amorphous phase of In-Ga-Zn-O with 1:1:2 cation stoichiometry, O atom (neighbours Zn at 1.83 Å (which has 3 O), Ga at 1.85 Å (4 O), Zn at 1.95 Å (5 O); 3.45 Å from the defect) at an O vacancy holding one H (charge -1; as H on metal; the missing O was bonded to 1 Ga and 2 Zn; nearest metals Ga at 1.8 Å, Zn at 2.0 Å, Zn at 2.6 Å, Zn at 3.2 Å and Zn at 3.7 Å) | LAK on r2SCAN geometries (remark: such values missed their lab check; a learned potential made the glass; it may ionize in a larger cell; metals trap two of the electrons, and in HSE06 such forms are almost never as stable as charge +1; includes a lasting rearrangement of the glass) | quadrupole coupling C_Q of ¹⁷O: 4.29 MHz | field-gradient asymmetry η: 0.50
amorphous In-Zn oxide (In:Zn = 1:1), O atom (bonded to 2 In and 2 Zn at 1.97 to 2.19 Å), defect-free, quenched sample 1 | r²SCAN (remark: such values missed their lab check; a learned potential made the glass) | quadrupole coupling C_Q of ¹⁷O: -1.15 MHz | field-gradient asymmetry η: 0.25